Computed values

Pt2NiZn [I4/mmm], (100) slab, film thickness 5.8 Å by r2SCAN meta-GGA => DOS near E_F (about ±0.2 eV) 0.768 states/eV per atom, spin polarisation near the Fermi level -40.32 %, max. atomic spin moment m_s 1.136 μB
ordered CuAl0.5In0.5O2 [P2/m] by HSE06 hybrid DFT => mean atomic volume 11.8 Å^3/atom